* cyclo[C(CH2CH3)CH(O)CHCHCHCH]_ad + O_ad → cyclo[C(CH2CH2)CH(O)CHCHCHCH]_ad + OH_ad on the (10-15) surface of Ru: r2SCAN+rVV10//rev-vdW-DF2 (remark: not checked against measurements) reaction energy (each species adsorbed separately) 0.03 eV
* O loss from adsorbed HCOOH to give CHOH* and O* on Mo(110) after preadsorption of 2.3 C5H5 per nm², 1.75 nm² cell: RPBE//rev-vdW-DF2 (remark: not checked against measurements) reaction energy (each species adsorbed separately) -1.12 eV